Formula, Symmetry, Case, Method, Remark, "Zr-rich equilibrium activation enthalpy of diffusion via V_Si, with its most stable site as the zero of energy [eV]", "Equilibrium activation energy Q for diffusion via Si vacancies in the Si-rich limit, measured from its lowest-energy site [eV]"
zirconium disilicide, Cmcm, "indium impurity atoms dissolved, rich limits from the elemental reference phases or the onset of spontaneous vacancy formation, neglecting secondary compound phases", optB86b-vdW on r2SCAN geometries, the same calculation in r2SCAN missed its lab check, 1.03, 2.04